First-principles data

DFT-HSE06 run on Ti3MoIr (Cmcm, no. 63) finished: computed band gap = 0.00 eV
DFT (LDA) run on Pb3CdS2Te2 (Pm, no. 6) (remark: doubtful: it includes the strain energy of another functional's geometry) finished: formation energy = -0.40 eV/atom
DFT-r2SCAN run on TaCo2Ga (110) (Fm-3m, no. 225), 4.2 Å thick layer finished: computed band gap = 0.00 eV
DFT (LDA) run on τ4-FeAl3Si2 (Pbcn, no. 60), Zn_Al defect (10-fold site), site fraction 1/12 finished: density of states within about 0.4 eV of the Fermi level = 0.274 states/eV per atom
EAM (force field) run on TaPt8 (I4/mmm, no. 139) (remark: without LO-TO splitting) finished: highest zone-center phonon frequency = 145 cm-1
HSEsol run on Ni7RhPd2 (C2, no. 5) finished: density of states within about 0.4 eV of the Fermi level = 0.359 states/eV per atom, spin polarisation near the Fermi level = -35.64 %, largest spin moment on one atom = 1.124 μB
PET-OMAD-S (machine-learned potential) run on Zr3Ti5N8 (R-3m, no. 166) finished: shear modulus (Hill average) = 140.6 GPa, Young's modulus (Hill average) = 355.1 GPa, elastic constant C11 = 420.3 GPa, elastic constant C12 = 132.0 GPa, elastic constant C13 = 188.8 GPa, elastic constant C33 = 382.3 GPa
DFT-PBEsol run on W5Mo3 (R32, no. 155) finished: bulk modulus = 301 GPa